At the DFT (PBE) level, ordered ZnSe0.5Te0.5 (space group P-4m2, No. 115) shows a calculated band gap of 0.8 eV. As measured, ZnSe0.5Te0.5 (alloy, F-43m) has a band gap of 2.3 eV. At the DFT (PBE) level, HfMoO5 (space group Pm, No. 6) (+3% equibiaxial strain in (001), other strain components zero) shows a hole mass (harmonic mean over directions) of 2.325 m_e, an energy relative to the unstrained cell of 21.30 meV/atom and a mean in-plane stress, positive in tension of 7.625 GPa. According to rev-vdW-DF2, SnReS4 (space group P3m1, No. 156) (under 0.5 GPa) has a density of states within about 0.2 eV of the Fermi level of 0.434 states/eV per atom, a spin polarisation near the Fermi level of 71.70 % and a largest spin moment on one atom of 0.769 μB. According to PET-OMat-S (machine-learned potential), InNi2BiSb2 (space group R3m, No. 160) has an energy of formation of -0.1 eV/atom. According to MACE-MPA-0 (machine-learned potential), Ga2Al2AsSb3 (space group R3m, No. 160) (-1% (0001) biaxial strain) has an energy relative to the unstrained cell of 2.002 meV/atom and a mean in-plane stress, positive in tension of -1.146 GPa. At the DFT (LDA) level, Lu2GaScO6 (space group P-6m2, No. 187) (+3% strain applied along the [1-100] axis) shows a mean electron mass of 0.86 m_e. According to DFT (PBE), Ca2AlTaO6 (space group P4/mmm, No. 123) has a calculated smallest direct gap of 2.407 eV. According to PBE+U, Eu2Cu9Mn3P7 (space group Pm, No. 6) has a largest spin moment on one atom of 6.680 μB.